First-principles data

## hydroxylated monoclinic HfO2(-111), with 2.3 terminal OH, 2.3 bridging OH and 2.3 H2O per nm², surface Hf atom (bonded to 6 O, and to N of the adsorbate; 1.9 Å below the adsorbate-free surface's top heavy atom) beside intact adsorbed pyridine, coverage 0.76 per nm²
r2SCAN+rVV10 results
minimum bond distance r_min(Hf–O): 2.05 Å
length of the longest hafnium–oxygen bond: 2.19 Å
d(Hf–N_ads): 2.48 Å